First-principles data

Crystal  Symmetry  System  Theory  Remark  a_iso(¹¹B) [MHz]  Dipolar hyperfine coupling T of ¹¹B (A∥ = a_iso + 2T) [MHz]
BN  F-43m  C on B's site next to C on B's site, charge -1, spin 1/2, about C1 symmetry, nucleus: B with 4 N at 1.47 to 1.58 Å, 2.86 Å from the atom with the most spin  r2SCAN on HSE06 geometries  this charge is never the stable one; in a test radical the isotropic part was over 25% off the all-electron value  -9.54  1.47